Calculated properties

Task: estimate the DFT-PBEsol result for Fe2NiSi (F-43m).
Answer: current-weighted electron mean free path at room temperature 11 nm and current spin polarization (majority spin positive) 84 %

Task: estimate the HSE06+SOC result for electrons in Ba2Si (Pnma, #62).
Answer: Seebeck coefficient α for a doping density of 1e+18/cm³ at 900 K -69 μV/K, Seebeck coefficient α for a doping density of 1e+19/cm³ at 900 K -187 μV/K, Seebeck coefficient α for a doping density of 1e+20/cm³ at 900 K -159 μV/K and Seebeck coefficient α for a doping density of 1e+21/cm³ at 900 K -79 μV/K

Task: estimate the DFT-HSE06 result for VSb(PO4)2 (P21/m).
Answer: electronic dielectric constant 3.34, n 1.83, optical birefringence 0.171, reflectance in the transparent region below the gap 0.086 and α_e 16.3 Å³ per formula unit

Q: What does DFT-r2SCAN give for Sr2CuSi2O7 (P-421m)?
A: The rms displacement of Sr along c at 298 K is 0.094 angstrom, the rms thermal displacement of Sr atoms normal to the c axis at 298 K is 0.099 angstrom, the rms displacement of Cu along c at 298 K is 0.148 angstrom, the rms thermal displacement of Cu atoms normal to the c axis at 298 K is 0.084 angstrom, the rms displacement of Si along c at 298 K is 0.073 angstrom and the rms thermal displacement of Si atoms normal to the c axis at 298 K is 0.082 angstrom.

Task: estimate the DFT-r2SCAN result for InIrZrMg (F-43m, #216) (300 K).
Answer: lattice component of thermal conductivity (κ_l) 5.8 W m-1 K-1, isotopically pure κ_ph 5.9 W m-1 K-1, phonon thermal conductivity for a grain size of 100 nm 4.3 W m-1 K-1, phononic thermal diffusivity 2.7 mm²/s, constant-volume heat capacity 2.16 MJ/(m³ K) and specific-heat-weighted anharmonic phonon linewidth in percent of frequency 1.2

Task: estimate the DFT-r2SCAN result for KZnP (P63/mmc).
Answer: phonon free energy at 50 K 31 meV atom⁻¹, phonon free energy at 100 K 27 meV atom⁻¹, phonon free energy at 200 K 8 meV atom⁻¹, phonon free energy at 298 K -22 meV atom⁻¹, phonon free energy at 600 K -158 meV atom⁻¹ and phonon free energy at 1000 K -397 meV atom⁻¹

Q: What does DFT-HSE06 give for electrons in PbCuSm (P6_3mc, #186)?
A: The Seebeck coefficient α for a doping density of 1e+18/cm³ at room temperature is -13 μV/K, the Seebeck coefficient α for a doping density of 1e+19/cm³ at room temperature is -13 μV/K, the Seebeck coefficient α for a doping density of 1e+20/cm³ at room temperature is -13 μV/K and the Seebeck coefficient α for a doping density of 1e+21/cm³ at room temperature is -14 μV/K.

Q: What does r²SCAN+U+rVV10 and HSE06 give for CoAs2F12 (P-1, #2)?
A: The frequency of the most intense IR-active phonon is 600 cm⁻¹, the IR intensity of the most intense mode is 441 km/mol, the IR intensity summed over all modes is 3343 km/mol and the highest LO frequency of the IR-active modes is 791 cm⁻¹.

Task: estimate the HSE06+SOC result for electrons in ScY3O6 (Ia-3, #206).
Answer: maximum power factor per unit relaxation time (PF/τ) at room temperature 3.2 ×10¹⁰ W/(m K² s), maximum power factor per unit relaxation time (PF/τ) at 600 K 8.4 ×10¹⁰ W/(m K² s) and maximum power factor per unit relaxation time (PF/τ) at 900 K 14 ×10¹⁰ W/(m K² s)

Q: What does r²SCAN+SOC give for holes in TiPO4F (C2/c, #15)?
A: The Seebeck coefficient α for a doping density of 1e+18/cm³ at 900 K is 856 μV/K, the Seebeck coefficient α for a doping density of 1e+19/cm³ at 900 K is 658 μV/K, the Seebeck coefficient α for a doping density of 1e+20/cm³ at 900 K is 460 μV/K and the Seebeck coefficient α for a doping density of 1e+21/cm³ at 900 K is 262 μV/K.

Q: What does DFT-r2SCAN give for Ba3Tm4O9 (R32)?
A: The P_sp is 0.0 μC/cm².

Q: What does DFT-HSE06 give for PbBrCl (Pnma)?
A: The electronic dielectric constant is 5.27, the n is 2.30, the optical birefringence is 0.058, the reflectance in the transparent region below the gap is 0.155 and the α_e is 11.4 Å³ per formula unit.